DFT results

## RuO2 (P42/mnm)
LDA results
DOS within ~0.4 eV of EF: 0.641 states/eV per atom

## TaW2MoS8 (P-6m2), neutral S vacancy (site 3 of 4), 36-atom cell
LDA results
DOS within ~0.4 eV of EF: 0.192 states/eV per atom

## HfZrN (Pmn2_1, No. 31), neutral missing Hf atom, periodic cell with 24 atoms
PBE results
DOS within ~0.4 eV of EF: 0.576 states/eV per atom

## Fe5NiC2 (C2, No. 5)
PBE results
DOS within ~0.4 eV of EF: 0.832 states/eV per atom
spin polarisation of the electronic states near the Fermi level: -40.90 %
maximum local spin moment: 2.000 Bohr magnetons

## Zr2TiN3 (P-3m1, No. 164)
PBE+rVV10L results
DOS within ~0.4 eV of EF: 0.348 states/eV per atom

## TaMoSe4, Nb substituting for Ta in a sheet, 25% Nb
revPBE results
remark: doubtful
DOS within ~0.4 eV of EF: 0.513 states/eV per atom

## monteponite (cadmium oxide)
PBE results
remark: doubtful
DOS within ~0.4 eV of EF: 0.039 states/eV per atom

## Sr2NbTiO6 (P4/mmm, No. 123), neutral missing O atom (next to 2 Ti), periodic cell with 30 atoms
PBE results
DOS within ~0.4 eV of EF: 0.318 states/eV per atom